{"formula": "SrScAg2Ga2", "sg": "P-3m1", "xc": "rev-vdW-DF2", "formation energy per atom [eV/atom]": -0.5}
{"formula": "Ag2Co5Cu", "sg": "Cmmm", "xc": "PBEsol", "formation energy per atom [eV/atom]": 0.4}
{"formula": "Cs2GeF2Br2Cl2", "sg": "Fmmm", "xc": "BLYP", "remark": "doubtful: it includes the strain energy of another functional's geometry", "formation energy per atom [eV/atom]": -1.8}
{"formula": "RuGe", "sg": "Pnma", "xc": "rMS-RPBEl", "remark": "doubtful: it includes the strain energy of another functional's geometry", "formation energy per atom [eV/atom]": -0.3}
{"formula": "In2Al4PSb5", "sg": "Cm", "xc": "r²SCAN", "formation energy per atom [eV/atom]": -0.3}
{"formula": "ZrTi2N", "sg": "Cmmm", "xc": "WC", "formation energy per atom [eV/atom]": -1.1}
{"formula": "XeF4", "sg": "I4/m", "experimental value": "XeF4 (monoclinic, P21/c): formation enthalpy -251 kJ/mol", "xc": "rVV10", "formation energy per atom [eV/atom]": -0.8}
{"formula": "RbAg2TlSe2", "sg": "P-3m1", "xc": "GAM", "formation energy per atom [eV/atom]": -0.4}
{"formula": "Ta6InSn", "sg": "Pm-3", "xc": "PBEsol", "formation energy per atom [eV/atom]": 0.0}
{"formula": "NiZnAs", "sg": "F-43m", "xc": "optB88-vdW", "formation energy per atom [eV/atom]": -0.2}
{"formula": "Ti2CoSi2", "sg": "P4/mbm", "xc": "LDA", "formation energy per atom [eV/atom]": -0.9}
{"formula": "LaMnC2", "sg": "P4_1", "xc": "PET-OMat-S (machine-learned potential)", "formation energy per atom [eV/atom]": -0.2}
{"formula": "yttrium dodecaboride (YB12)", "sg": "Fm-3m", "xc": "PBEsol+SOC", "formation energy per atom [eV/atom]": -0.3}
{"formula": "W2Mo2SeTe7", "sg": "P3m1", "xc": "LDA", "remark": "doubtful: it includes the strain energy of another functional's geometry", "formation energy per atom [eV/atom]": -0.2}
{"formula": "Nb2W7", "sg": "P-3m1", "xc": "optPBE-vdW", "formation energy per atom [eV/atom]": -0.1}
{"formula": "Co2IrNi", "sg": "P4/mmm", "xc": "HSE06", "remark": "doubtful: it includes the strain energy of another functional's geometry", "formation energy per atom [eV/atom]": -0.1}
{"formula": "Pt2NiCo3", "sg": "C2/m", "xc": "HSE06", "formation energy per atom [eV/atom]": -0.4}
{"formula": "La3B2C2O2", "sg": "C2/m", "xc": "SCAN", "remark": "doubtful: it includes the strain energy of another functional's geometry", "formation energy per atom [eV/atom]": -1.6}
{"formula": "MnPd2Ga", "sg": "Fm-3m", "experimental value": "formation enthalpy -218 kJ/mol, or -0.565 eV/atom (L21)", "xc": "OFR2", "formation energy per atom [eV/atom]": -0.5}
{"formula": "Au2Cu3NiGa2", "sg": "Amm2", "xc": "HSE06", "formation energy per atom [eV/atom]": -0.1}
{"formula": "Ta2Cu3", "sg": "P4/nmm", "xc": "PBEsol", "formation energy per atom [eV/atom]": 0.1}
{"formula": "Pb3Ge12Si", "sg": "R3m", "xc": "vdW-DF2", "remark": "doubtful: it includes the strain energy of another functional's geometry", "formation energy per atom [eV/atom]": 0.2}
{"formula": "trinickel silicide (Ni3Si)", "sg": "Fm-3m", "experimental value": "Ni3Si (Pm-3m): formation enthalpy -149.1 kJ/mol (298 K)", "xc": "RPA@PBEsol", "remark": "doubtful: it includes the strain energy of another functional's geometry", "formation energy per atom [eV/atom]": -0.3}
{"formula": "Tl4O5Te", "sg": "I4/m", "xc": "revTPSS", "remark": "doubtful: it includes the strain energy of another functional's geometry", "formation energy per atom [eV/atom]": -0.8}